Calculated properties

According to r²SCAN+D3(BJ), Ac3H3I2ClBr3 [Cm] (remark: without LO-TO splitting) has a highest optical phonon frequency at Γ of 1034 cm-1.